DFT results

formula & case & theory & remark & result \\
\hline
m-HfO₂ & P_Hf center, off-centre P configuration, q = +1, n_def = 1 × 10^20 cm^-3, phonon–electron scattering omitted & r2SCAN + T-matrix and Boltzmann transport & this method missed its lab check on dopants that give free carriers; the defect's scattering is probably a little low; the host's anharmonic force constants fit less well than usual & mean inverse phonon lifetime at 1.5 THz from defect-induced force-constant changes alone 27 ns⁻¹; mean inverse phonon lifetime at 2 THz from defect-induced force-constant changes alone 110 ns⁻¹; mean inverse phonon lifetime at 3 THz from defect-induced force-constant changes alone 130 ns⁻¹; mean inverse phonon lifetime at 4 THz from defect-induced force-constant changes alone 120 ns⁻¹; mean inverse phonon lifetime at 6 THz from defect-induced force-constant changes alone 130 ns⁻¹; mean inverse phonon lifetime at 8 THz from defect-induced force-constant changes alone 180 ns⁻¹ \\
dissociation of Ti(CH₃CH(CH₃)O)(NH₃)* into Ti(NH₃)* and CH₃CH(CH₃)O* on N/Ti-terminated TiN(100) & - & harmonic transition-state theory on optB88-vdW//rev-vdW-DF2 & the same calculation in rev-vdW-DF2 missed its lab check on barriers; a lower minimum than the products' lies just after the saddle & log10 of the reverse reaction rate per site in s⁻¹ at unit coverages and 300 °C 13.1 \\